First-principles data

an extra Rh atom in organosilicate glass (SiCOH) with CH2 as a quarter of its bridges, charge 0, mean over cells by r2SCAN meta-GGA (remark: the glass is a bond-switching model) → Bader charge of rhodium (Rh) at the saddle point of the diffusion hop 0.11 e, total magnetic moment at the transition state of migration 1 μ_B, distance from Rh to its nearest atom at the transition state of migration 1.76 Å, elastic strain energy of the glass network at the migration transition state 0.43 eV
HfN in Fm-3m, Rh diffusing interstitially by r2SCAN meta-GGA → Bader charge on Rh in the most stable configuration -1.46 e, Rh magnetic moment in the lowest-energy configuration 0 μ_B, relaxation volume Ω_rel of the lowest-energy state 25.9 Å^3, d_min(Rh-N) in the lowest-energy configuration 1.96 Å, d_min(Rh-Hf) in the lowest-energy configuration 2.38 Å